wurtzite aluminum nitride, magnesium–zirconium defect pair (Mg(Al)–Zr(Al)), charge -1, spin 1/2, about Cs symmetry, nucleus: Al with 4 N at 1.87 to 1.88 Å, 2.96 Å from the atom with the most spin, mean of 2 alike / HSE06 hybrid DFT (remark: the isotropic part lacks core polarization) / isotropic ²⁷Al HFCC: 15.9 MHz / ²⁷Al anisotropic hyperfine constant b (A∥ = a + 2b): 0.49 MHz